We ran AFQMC on the volume (against r2SCAN) on calcite-type GaBO3 (space group R-3c) and found that its relative AFQMC correction to the equilibrium volume is 0.1 %. When Mn2O(PO4) (space group C2/c, no. 15) is calculated with r2SCAN+U, the average volume per atom is 11.6 A^3/atom. We ran OFR2 on HfCr2 (space group Fd-3m, no. 227) and found that its average volume per atom is 14.4 A^3/atom. We ran r2SCAN meta-GGA on Ba(ClO3)2 (space group Fdd2) and found that its theoretical band gap is 5.88 eV. We ran r2SCAN+rVV10 on HgCd2SeS2(110) (space group Cmc21, no. 36) and found that its ionization energy is 6.07 eV. We ran r2SCAN+DMFT at 600 K with a fixed double counting on Fe6Ga2Al (space group C2/m, no. 12) and found that its magnetic-ion character at the poorer band edge in DMFT, set to 0 if gapless or if a wide band determines the gap is 0.00 %. When CoOF (cobalt oxyfluoride) (space group P21, no. 4) is calculated with r2SCAN+U, the shear modulus is 70 GPa and the Young's modulus E is 185 GPa. When Mn3Ni9Ga4 (space group P4/mmm, no. 123) is calculated with r2SCAN meta-GGA (remark: not an altermagnet), the spin polarisation of the current along its most favourable direction is 0.00 %, the maximum altermagnetic splitting ΔE_max is 0.00 eV and the average altermagnetic spin splitting is 0.000 eV. We ran r2SCAN meta-GGA on Ti6TlSb (space group Pm-3, no. 200) and found that its highest Γ-point phonon frequency without LO–TO splitting is 313 cm⁻¹. We ran r2SCAN meta-GGA on Nd3Pt8Ga3 (space group C2/m, no. 12) and found that its bulk elastic modulus is 130 GPa. We ran r2SCAN+rVV10 on Cs2HgSe2 (space group Pbam, no. 55) and found that its formation energy per atom is -1.05 eV atom⁻¹. We ran PBEsol+DMFT at 600 K on MgMn2SnO6 (space group R3) and found that its magnetic-ion character at the poorer band edge in DMFT, set to 0 if gapless or if a wide band determines the gap is 38 %.